Relaxed structures from a DFT study of the aqueous oxidation of the Ge-H bond of GeH2(SiH3)-H (a cluster model of SiGe) by H2SO5; 3 further explicit waters, its parts already together, one-step oxidation

They can include metastable forms and fragments. Learned potentials proposed many of the starting structures.

The reactants' complex (1 Ge, 14 H, 8 O, 1 S and 1 Si atoms, singlet), relaxed in B3LYP-D4 in a continuum of water:
25
pbc="F F F"
Si -0.651 -2.685 -1.776
Ge 0.78 -0.874 -2.414
H 1.629 -1.262 -3.645
O 0.467 -1.295 1.708
O -0.47 -0.756 0.761
S -1.836 -0.203 1.526
O -2.507 0.368 0.371
O -2.477 -1.345 2.133
O -1.364 0.788 2.496
O -0.877 2.442 -0.786
O 0.367 2.474 1.427
O 2.286 0.724 1.364
H -0.067 -3.456 -0.651
H -0.808 -3.611 -2.931
H -2 -2.201 -1.396
H -0.049 0.37 -2.802
H 1.748 -0.473 -1.287
H -0.054 2.531 0.477
H 1.182 -0.603 1.674
H -1.555 1.77 -0.561
H -0.297 1.935 1.955
H -0.358 2.037 -1.502
H 1.187 1.877 1.366
H 3.014 0.851 1.996
H 2.708 0.598 0.497

The products' complex (1 Ge, 14 H, 8 O, 1 S and 1 Si atoms, singlet), relaxed in B3LYP-D4 in a continuum of water:
25
pbc="F F F"
Si -1.318 2.259 -2.275
Ge -1.756 2.093 0.073
H 1.929 0.833 -1.475
O 1.914 -0.128 -1.345
O -0.693 -0.921 -1.342
S -1.541 -0.944 -0.145
O -2.959 -0.889 -0.467
O -1.19 -2.021 0.78
O -1.203 0.381 0.658
O 2.508 -0.904 1.015
O 1.281 -3.15 1.052
O 0.906 0.486 2.466
H -2.183 1.325 -3.031
H 0.114 1.982 -2.532
H -1.632 3.657 -2.665
H -3.232 2.157 0.493
H -0.864 2.949 0.981
H 1.484 -3.718 0.292
H 0.959 -0.382 -1.384
H 2.329 -0.543 0.066
H 1.92 -0.343 1.643
H 2.09 -1.846 1.028
H 0.363 -2.817 0.897
H 0.093 0.44 1.915
H 0.679 0.046 3.3

The products' complex (1 Ge, 14 H, 8 O, 1 S and 1 Si atoms, singlet), relaxed in B3LYP-D4 in a continuum of water:
25
pbc="F F F"
Si -1.058 3.127 1.202
Ge 0.873 2.347 0.02
H -0.508 0.324 -0.585
O 0.207 0.895 -1.039
O -1.815 -1.634 -1.956
S -2.127 -1.691 -0.535
O -1.576 -0.5 0.172
O -3.522 -1.921 -0.219
O -1.371 -2.938 0.074
O 1.157 -2.536 0.226
O 0.417 -0.763 2.204
O 1.918 -0.85 -1.905
H -1.425 2.138 2.241
H -0.696 4.424 1.824
H -2.165 3.306 0.234
H 1.434 3.254 -1.081
H 1.984 1.69 0.851
H 1.113 -1.895 0.976
H 0.906 0.256 -1.408
H 1.481 -2.01 -0.537
H -0.349 -0.56 1.628
H -0.347 -2.803 0.072
H 0.904 0.071 2.277
H 2.845 -0.559 -1.933
H 1.72 -1.171 -2.801
